Calculated properties

When the reaction O-H* + HfCl4 → O-HfCl3* + HCl at a full inhibitor layer of (dimethylamino)trimethylsilane (bound by SiMe3(NMe2) + H* → SiC3H9* + C2H7N; 2.5 per nm²) on α-cristobalite SiO$_{2}$(101) slab terminated by single silanols at a coverage of 4.9 nm⁻² (slab cell with a surface area of 1.63 nm²) is calculated with HSE06-D3(BJ)//r²SCAN+rVV10 (remark: not checked against measurements), the final-state energy with products adsorbed, relative to reactants at infinite separation is 0.26 eV and the energy of the separated products relative to the separated reactants is 0.45 eV. When the reaction Ru(EtCp)2 → C14H17Ru* + H* (by C-H scission; Ru(EtCp)2 = bis(ethylcyclopentadienyl)ruthenium) at a full inhibitor layer of p-toluidine (bound by toluidine → C7H8N* + ½ H2; 1.9 per nm²) on bare (0001) face of ruthenium (1.57 nm² supercell, gas pressure 10 Pa) is calculated with transition-state theory on rev-vdW-DF2//r²SCAN+rVV10 (remark: not checked against measurements; with estimated vibrations), the k$_{B}$ T² d ln k/dT for the reaction from the adsorbed state at 250 °C is 1.46 eV, the log10(k/s⁻¹) from the adsorbed state at 250 °C is -1.2, the log10 k$_{r}$ (reverse reaction, k$_{r}$ in s⁻¹) at 250 °C is 8.5 and the log10 of the probability of reaction per gas-surface collision at 250 °C is -13.3. We ran r²SCAN+rVV10 on the reaction Mn(EtCp)2 → C14H17Mn* + H* (by C-H scission, on the surface's metal atoms; Mn(EtCp)2 = bis(ethylcyclopentadienyl)manganese) on clean TiN(100) surface (slab cell with a surface area of 1.16 nm²) (remark: crowded by its periodic images) and found that its d$_{TS}$(C–H) of the bond cleaved in the reaction is 1.69 Å and its TS imaginary frequency (lower bound) is 223 1/cm. When the reaction Ru(tmm)(CO)3 → Ru(tmm)(CO)2* + CO (Ru(tmm)(CO)3 = tricarbonyl(trimethylenemethane)ruthenium) at a full inhibitor layer of butanethiol (bound by BuSH + F* → C4H9S* + HF; 4.2 per nm²), less one molecule per cell, on F-terminated amorphous HfO$_{2}$ (6.7 F nm⁻²) (1.19 nm² supercell, gas pressure 10 Pa) is calculated with transition-state theory on r²SCAN+rVV10 (remark: not checked against measurements; one patch of a glass that a learned potential made; the slab has a lower form; with estimated vibrations), the k$_{B}$ T² d ln k/dT for the reaction from the adsorbed state at 250 °C is 1.90 eV, the base-10 logarithm of the Arrhenius A factor for reaction from the adsorbed precursor state in s⁻¹ at 250 °C is 12.7, the log10(k/s⁻¹) from the adsorbed state at 250 °C is -5.6, the log10 k$_{r}$ (reverse reaction, k$_{r}$ in s⁻¹) at 250 °C is 10.9 and the log10 of the probability of reaction per gas-surface collision at 250 °C is -16.8. When the reaction HfCl4 → HfCl3* + Cl* on H-terminated Ge(100)-(2×1), one H per surface dimer atom (1.28 nm² supercell, gas pressure 10 Pa) is calculated with transition-state theory on r²SCAN+rVV10 (remark: this method missed its lab check on sticking probabilities; the product can fall back, so it assumes a further step that takes 1 s; with estimated vibrations), the log10 of the net rate per site in s⁻¹ at 150 °C, for this reaction in the absence of competing ones is -22.0, the log10 of the net rate per site in s⁻¹ at 250 °C, for this reaction in the absence of competing ones is -20.4, the log10 of the net rate per site in s⁻¹ at 350 °C, for this reaction in the absence of competing ones is -19.2 and the log10 of the net rate per site in s⁻¹ at 450 °C, for this reaction in the absence of competing ones is -18.4. When bis(ethylcyclopentadienyl)ruthenium adsorbed on a full inhibitor layer of (dimethylamino)trimethylsilane (bound by SiMe3(NMe2) → SiC5H14N* + ½ H2; 2.0 per nm²) on bare Cu(100) (1.01 nm² cell) is calculated with transition-state theory on rev-vdW-DF2//r²SCAN+rVV10 (remark: not checked against measurements; crowded by its periodic images; with estimated vibrations), the k$_{B}$ T² d ln k$_{des}$/dT for molecular desorption at 250 °C is 0.62 eV, the log10(k$_{des}$/s⁻¹) for molecular desorption at 150 °C is 10.9 and the log10(k$_{des}$/s⁻¹) for molecular desorption at 250 °C is 12.3. We ran rev-vdW-DF2//r²SCAN+rVV10 on the reaction MoOF4 → MoOF4* (between the inhibitors) at a full inhibitor layer of butanethiol (bound by BuSH → C4H9S* + ½ H2; 6.1 per nm²), less one molecule per cell, on bare (110) face of tungsten (slab cell with a surface area of 1.48 nm²) (remark: not checked against measurements; the reference layer relaxed to a lower form) and found that its final-state energy with products adsorbed, relative to reactants at infinite separation is -2.34 eV. When the reaction Ru(EtCp)* + H2 → RuH* + EtCpH on β-Si3N4(0001) with 6.0 OH and 6.0 NH per nm², carrying the product of O-H* + Ru(EtCp)(dmpd) → O-Ru(EtCp)* + Hdmpd (1.50 nm² cell) is calculated with HSE06-D3(BJ)//r²SCAN+rVV10 (remark: not checked against measurements; a lower path may exist; the reference surface relaxed to a lower form; the slab has a lower form), the transition-state energy relative to the separated reactants is 0.96 eV. We ran r²SCAN+rVV10 on the reaction C3H9OSi* + H2O → C3H10OSi + OH* at a full inhibitor layer of (dimethylamino)trimethylsilane (bound by SiMe3(NMe2) + H* → SiC3H9* + C2H7N; 2.5 per nm²) on non-crystalline RuO$_{2}$ skin on Ru(0001) carrying 3.8 OH groups per nm² (native oxide of ruthenium, modelled) (slab cell with a surface area of 1.57 nm²) (remark: this method missed its lab check on layers' densities and losses; a structure isn't fully relaxed; its electronic state is in doubt; one patch of a glass that a learned potential made) and found that its final-state energy with products adsorbed, relative to reactants at infinite separation is 0.10 eV and its desorption energy of the gaseous by-product is 0.57 eV.